Computed values

[rev-vdW-DF2 on r2SCAN+rVV10 geometries] amorphous CaMgSi2O6, reaction Ca-O + HF → Ca-F + H-O of one molecule with one Ca-O bond, at one 2.36 Å bond picked as typical, with the attacked Ca bonded to 6 O, and the leaving O to 1 Si, 1 Mg and 1 Ca at angles of 104° and 129° to the bond (remark: the same calculation in r2SCAN+rVV10 missed its lab check on reaction energies; a learned potential made the glass; other bonds change too; the search is unsure in glasses with a metal; the attacked bond doesn't fully break): ΔE_rxn (vs. free molecule + empty glass, negative = favourable) = -0.07 eV
[rev-vdW-DF2] reaction Hf(cyclo[C(CH2)CHCHCHCH])(MeCp)* → Hf(MeCp)* + cyclo[C(CH2)CHCHCHCH]* on Si-terminated HfSi(210) (axes b < c < a) (remark: this method puts whole depositions too far uphill; an adsorbate's ring lies on the surface, and has nearly left its metal): energy of reaction with all species adsorbed separately = 0.36 eV
[r2SCAN+rVV10//rev-vdW-DF2] surface reaction SiH3CH3* → SiH2CH3* + H* on silicon-terminated NiSi2(111) precovered with 1.7 PF3/nm², slab area 1.15 × 10⁻¹⁴ cm² per cell (remark: not checked against measurements; an adsorbed state may be short-lived): energy of reaction with all species adsorbed separately = -1.00 eV
[rev-vdW-DF2] the reaction Mo(NH3)I3* → Mo(NH2)I3* + H* on Mo/N-terminated β-Mo2N(001) (remark: this method puts whole depositions too far uphill; close to its periodic image, so may depend on the cell's size; the program warned about an electronic state): energy of reaction with all species adsorbed separately = -1.42 eV
[rev-vdW-DF2] the reaction HfNBr3* → HfBr3* + N* on Hf/N-terminated HfN(100) (remark: this method puts whole depositions too far uphill): energy of reaction with all species adsorbed separately = 2.88 eV
[rev-vdW-DF2] reaction N2H4* → 2 NH2* on Ir(111) precovered with 1.9 hfac per nm², 1.61 nm² cell, hfac: hexafluoroacetylacetonate (remark: not checked against measurements; the layer rearranges into a higher form than its reference, and a lower one may exist): energy of reaction with all species adsorbed separately = -0.75 eV
[rev-vdW-DF2//r2SCAN+rVV10] fluorinated α-Al2O3(0001), with 15.3 F per nm², ligand transfer F* + Al(CH3)3 → CH3* + AlF(CH3)2, which hands CH3 to a top Al atom (originally bonded to 3 O and 3 F; already with 1 CH3 in place of as many F), 1.37 nm² cell (remark: not checked against measurements; a surface atom is also pulled from its site; other bonds change too; the product has a lower form): energy of the separated products relative to the separated reactants = 2.31 eV, energy of the desorbed gaseous product relative to its adsorbed state = 2.11 eV
[r2SCAN+rVV10] amorphous Al2SiO5, reaction Al-O + HBr → Al-Br + H-O of one molecule with one Al-O bond, at one 1.81 Å bond picked as typical, with the attacked Al bonded to 4 O, and the leaving O to 3 Al at angles of 110° and 115° to the bond (remark: this method missed its lab check on reaction energies; a learned potential made the glass; other bonds change too; the search is unsure in glasses with a metal; the attacked bond doesn't fully break; the search may have missed a lower form): ΔE_rxn (vs. free molecule + empty glass, negative = favourable) = 0.93 eV
[r2SCAN on r2SCAN+rVV10 geometries] BPSG with an atomic ratio B:P:Si = 3:2:14 (modeled as Si28B6P4O75), reaction B-O + H2S → B-SH + H-O of one molecule with one B-O bond, attack on B with 3 O ligands, at one bond of length 1.37 Å selected for a low TS, leaving O attached to 1 B and 1 Si at 118° relative to the bond (remark: the same calculation in r2SCAN+rVV10 missed its lab check on reaction energies; the glass is a bond-switching model; the attacked bond doesn't fully break): ΔE_rxn (vs. free molecule + empty glass, negative = favourable) = 1.06 eV
[RPBE//rev-vdW-DF2] the reaction cyclo[CH(SiI3)CHCHCHCH]* → (Cp)* + SiI3* on Si-terminated hexagonal MoSi2(10-11) (remark: not checked against measurements; the surface itself rearranges; an adsorbate has partly split): energy of reaction with all species adsorbed separately = 0.09 eV
[r2SCAN+rVV10] otherwise H-covered 4H-SiC(000-1), reaction B(CH3)3(g) → B(CH3)2* + CH3* (dissociative adsorption) at two neighbouring top atoms (bare C and bare C), 0.98 nm² cell (remark: not checked against measurements): E(product) − E(separated reactants) = -3.52 eV
[optB88-vdW//rev-vdW-DF2] the reaction SiClF3* → SiF3* + Cl* on Co/Si-terminated CoSi2(110) (remark: not checked against measurements): energy of reaction with all species adsorbed separately = -0.73 eV
[optB88-vdW//rev-vdW-DF2] HCOOH(ads) → CHOH(ads) + O(ads) on Ru(0001) with 1.3 nm⁻² of preadsorbed 1,5-cyclooctadiene, 1.59 nm² cell, cod: 1,5-cyclooctadiene (remark: not checked against measurements; an adsorbed state may be short-lived): energy of reaction with all species adsorbed separately = -0.48 eV
[optB88-vdW//rev-vdW-DF2] reaction ZrCpCl3* → ZrCl3* + (Cp)* on Si-terminated ZrSi2(021) (axes c < a < b) (remark: this method puts whole depositions too far uphill): energy of reaction with all species adsorbed separately = 0.13 eV
[r2SCAN+rVV10//rev-vdW-DF2] reaction Cu(hfac)(cod)* → Cu(CF3C(O)CC(CF3)O)(cod)* + H* on Al/Cu-terminated η2-CuAl(001) (axes b < c < a), cod: 1,5-cyclooctadiene, hfac: hexafluoroacetylacetonate (remark: this method puts whole depositions too far uphill; an adsorbed state has a lower form, perhaps behind a barrier): energy of reaction with all species adsorbed separately = 0.95 eV
[optB88-vdW//rev-vdW-DF2] ligand-loss step Al(dmap)(CH3)2* → Al(CH3)2* + dmap* on the Al-terminated (100) facet of NiAl, dmap: 1-dimethylamino-2-propoxide (remark: this method puts whole depositions too far uphill): energy of reaction with all species adsorbed separately = -0.07 eV